Calculated properties

Calculations on ordered Cd₀.₂₅Hg₀.₇₅Te (Cm, no. 8) with GGA-PBEsol yield a unit-cell parameter a of 17.08 Å, a lattice constant b of 4.607 Å, a lattice parameter c of 7.973 Å, a density of 7.329 g/cm^3, an avg. NN distance r_NN of 2.821 Å and an interaxial angle β in the conventional cell of 117.8 degrees.
Calculations on TiGa (P4/nmm, no. 129) with WC yield an average volume per atom of 16 Å3/atom.